Calculated properties

crystal, symmetry, theory, zz component of the Ag electric-field-gradient tensor in its principal axis system [×10²¹ V/m²], quadrupole asymmetry parameter for silver, zz component of the H electric-field-gradient tensor in its principal axis system [×10²¹ V/m²], quadrupole asymmetry parameter for hydrogen, abs(C_Q) for H [MHz], position of the highest-frequency peak in the hydrogen NQR spectrum [MHz]
AgMn₃(H₂AsO₄)(AsO₄)₂, "C2/c, no. 15", r2SCAN+U, 14.3, 0.19, 1.21, 0.32, 0.083, 0.069